## AlCr₄ (I4/m, No. 87), (110) surface, 4.5 Å film
DFT (PBEsol) results
remark: doubtful
electron work function: 4.02 eV

## ordered FrBr₀.₄I₀.₆ (C2/m, No. 12), (110) surface, 20.3 Å film
HSE12 results
calculated band-gap energy: 4.54 eV

## NiPd₂ (I4/mmm, No. 139), (100) surface, 6.8 Å film
DFT (LDA) results
net spin moment: 0.52 μB/atom

## Ag₂TeI₆ (P3̄1m, No. 162), two-dimensional (2D) nanosheet, 4 layers
r²SCAN+D3(BJ) results
electron affinity χ: 4.59 eV